tetragonal AlIn2BN4 (I-4), uniaxial strain ε = +1% along [110] | PBEsol+D3(BJ) | energy relative to the unstrained structure 0.867 meV/atom | σ (uniaxial, tension positive) 2.510 GPa
rhombohedral ordered Sn0.6Si0.3Ge0.1 (R3m), uniaxial strain ε = -0.5% along [11-20] | DFT (PBEsol) | energy relative to the unstrained structure 0.193 meV/atom | σ (uniaxial, tension positive) -0.427 GPa
tetragonal AlLiI4 (I-4), -0.5% (100) biaxial strain | r2SCAN meta-GGA | energy relative to the unstrained structure 0.090 meV/atom | avg. in-plane stress (+ = tension) -0.071 GPa
tetragonal ordered In0.25Ga0.5Al0.25P (P-42m), -0.5% (001) biaxial strain | DFT (PBEsol) | energy relative to the unstrained structure 0.478 meV/atom | avg. in-plane stress (+ = tension) -0.615 GPa
orthorhombic ordered In0.8Al0.2P0.8Sb0.2 (Imm2), under uniaxial strain of +1.5% in the [010] direction, other dimensions fixed | DFT-LDA | energy relative to the unstrained structure 2.099 meV/atom | σ (uniaxial, tension positive) 1.748 GPa
monoclinic Au5Ta (C2/m), -1.5% (001) biaxial strain | EAM (force field) (remark: doubtful: it relaxed to a cell whose proportions differ from the given one's by over 8%) | energy relative to the unstrained structure 4.707 meV/atom | avg. in-plane stress (+ = tension) -2.851 GPa
monoclinic WCaO4 (P2/c), -0.8% (100) biaxial strain | DFT (PBEsol) | energy relative to the unstrained structure 0.839 meV/atom | avg. in-plane stress (+ = tension) -1.341 GPa
tetragonal CaRb2Cl2I2 (I4/mmm), +2% biaxial strain parallel to (001), zero out-of-plane strain | r2SCAN meta-GGA | energy relative to the unstrained structure 4.652 meV/atom | avg. in-plane stress (+ = tension) 0.916 GPa
rhombohedral ordered Sn0.2Si0.3Ge0.5 (R3m), sheared by +0.75% between the [0001] and [1-100] axes | PET-OMAD-S (machine-learned potential) | energy relative to the unstrained structure 0.124 meV/atom | stress in shear 0.204 GPa
monoclinic PtSnS3Se (Cm), uniaxial strain ε = +3% along [001] | r2SCAN+D3(BJ) | energy relative to the unstrained structure 8.045 meV/atom | σ (uniaxial, tension positive) 3.940 GPa
triclinic GaAlCdSe3Te (P1), +3% biaxial strain parallel to (100), zero out-of-plane strain | DFT-LDA | energy relative to the unstrained structure 13.56 meV/atom | avg. in-plane stress (+ = tension) 2.571 GPa
orthorhombic Pt5Mn (Cmmm), +2% (010) biaxial strain | PET-OMat-S (machine-learned potential) | energy relative to the unstrained structure 7.367 meV/atom | avg. in-plane stress (+ = tension) 3.678 GPa
Mg6ZnO7 (I4/mmm), +0.8% biaxial strain in the (110) plane | r2SCAN meta-GGA | energy relative to the unstrained structure 1.110 meV/atom | avg. in-plane stress (+ = tension) 2.600 GPa
cubic AlPtTa (F-43m), uniaxial strain ε = -1.2% along [110] | r2SCAN meta-GGA | energy relative to the unstrained structure 1.970 meV/atom | σ (uniaxial, tension positive) -2.841 GPa
hexagonal ZnTe (P6422), sheared by +4.5% between the [0001] and [1-100] axes | DFT (PBEsol) | energy relative to the unstrained structure 4.975 meV/atom | stress in shear 1.407 GPa
rhombohedral ScY3O6 (R-3), uniaxial strain ε = +2% along [11-20] | MACE-MPA-0 (machine-learned potential) | energy relative to the unstrained structure 3.063 meV/atom | σ (uniaxial, tension positive) 3.402 GPa
tetragonal Al2Sr3O6 (I4/mmm), +0.8% (001) biaxial strain | DFT (PBEsol) | energy relative to the unstrained structure 1.414 meV/atom | avg. in-plane stress (+ = tension) 2.413 GPa
monoclinic ordered Sr0.5Ca0.5O2 (C2), +3% biaxial strain parallel to (001), zero out-of-plane strain | r2SCAN meta-GGA | energy relative to the unstrained structure 13.68 meV/atom | avg. in-plane stress (+ = tension) 5.277 GPa
tetragonal ordered Sr0.25Ca0.75S (P4/mmm), uniaxial strain ε = -0.75% along [110] | r2SCAN meta-GGA | energy relative to the unstrained structure 0.536 meV/atom | σ (uniaxial, tension positive) -0.964 GPa
orthorhombic PbCsBr3, uniaxial strain ε = -2.4% along [100] | DFT (PBEsol) | energy relative to the unstrained structure 0.860 meV/atom | σ (uniaxial, tension positive) -0.320 GPa
Al3B2P3As2 (R3m), -0.75% biaxial strain in the (0001) plane | r2SCAN meta-GGA | energy relative to the unstrained structure 1.313 meV/atom | avg. in-plane stress (+ = tension) -1.597 GPa
Si5C3Ge2 (I-4m2), -0.8% biaxial strain in the (001) plane | r2SCAN-L (remark: doubtful) | energy relative to the unstrained structure 1.336 meV/atom
rhombohedral NiBa3O4 (R-3c), uniaxial strain ε = -1.2% along [11-20] | rigid-ion Morse (force field) | energy relative to the unstrained structure 0.784 meV/atom | σ (uniaxial, tension positive) -1.124 GPa
tetragonal Al2GeSe (I-42d), +3% biaxial strain parallel to (001), zero out-of-plane strain | r2SCAN meta-GGA | energy relative to the unstrained structure 17.69 meV/atom | avg. in-plane stress (+ = tension) 3.738 GPa
1T-SnSe2 (P-3m1), uniaxial strain ε = +4.5% along [11-20] | r2SCAN+D3(BJ) | energy relative to the unstrained structure 14.46 meV/atom | σ (uniaxial, tension positive) 3.730 GPa
SnGe3Si6 (Imm2), +3% biaxial strain in the (100) plane | GFN1-xTB (tight binding) | energy relative to the unstrained structure 18.58 meV/atom | avg. in-plane stress (+ = tension) 4.032 GPa
monoclinic MgSbO2F (P21/m), uniaxial strain ε = +1% along [001] | BEEF-vdW | energy relative to the unstrained structure 0.287 meV/atom | σ (uniaxial, tension positive) 0.698 GPa
rhombohedral ordered Mg0.4Cd0.6Se0.2Te0.8 (R3m), +2.4% biaxial strain parallel to (10-10), zero out-of-plane strain | PET-MAD-S 1.6 (machine-learned potential) | energy relative to the unstrained structure 10.19 meV/atom | avg. in-plane stress (+ = tension) 1.935 GPa
BaIrRhO6 (P312), -0.5% uniaxial strain along [0001] | HISS+SOC | energy relative to the unstrained structure 0.110 meV/atom | σ (uniaxial, tension positive) -0.469 GPa
orthorhombic ordered Sc0.75Ga0.25N (Cmmm), -0.5% (010) biaxial strain | PET-OMAD-S (machine-learned potential) | energy relative to the unstrained structure 0.685 meV/atom | avg. in-plane stress (+ = tension) -2.005 GPa
ZnGa4P4S (R3m), +1.5% biaxial strain in the (11-20) plane, other dimensions held | vdW-DF2 | energy relative to the unstrained structure 4.282 meV/atom | avg. in-plane stress (+ = tension) 2.125 GPa
triclinic AlGaMgSeSTe2 (P1), +0.5% (010) biaxial strain | MACE-MPA-0 (machine-learned potential) | energy relative to the unstrained structure 0.288 meV/atom | avg. in-plane stress (+ = tension) 0.317 GPa